Computed values

ωB97X-D3(BJ) gives gaseous Al2Me6 (name: trimethylaluminium dimer) a net charge on each Al atom from Hirshfeld population analysis of 0.44 e, a least positive q<sub>Hirshfeld</sub> on one Me ligand of -0.20 e and a most positive sum of stockholder (Hirshfeld) atomic charges over one methyl ligand of -0.04 e.

ωB97X-D3(BJ) gives gaseous Al2Cl6 (name: aluminium trichloride dimer) a net charge on each Al atom from Hirshfeld population analysis of 0.41 e, a least positive chlorine partial atomic charge (Hirshfeld) of -0.20 e and a maximum Hirshfeld atomic charge q<sub>max</sub>(Cl) of -0.02 e.

ωB97X-D3(BJ) predicts that gaseous [(AlH3)2]⁺ (doublet, cation of: aluminium trihydride dimer) has a net charge on each Al atom from Hirshfeld population analysis of 0.62 e, a least positive hydrogen partial atomic charge (Hirshfeld) of -0.08 e, a maximum Hirshfeld atomic charge q<sub>max</sub>(H) of 0.02 e, a Hirshfeld N<sub>α</sub> − N<sub>β</sub> for each Al atom of 0.24, a min. Hirshfeld spin on one H atom of 0.01 and a most positive spin population of an individual hydrogen atom from Hirshfeld analysis of 0.19.